DFT results

## CF₃CO_ads on iridium (111)
rev-vdW-DF2 results
d(O_ads–Ir_surf), shortest: 2.16 angstrom
d(C_ads–Ir_surf), shortest: 1.96 angstrom
length of the O–C bond in the adsorbed state: 1.26 angstrom
C-C bond length of the adsorbed species: 1.55 angstrom
r_max(C–F), adsorbate-internal bonds: 1.35 angstrom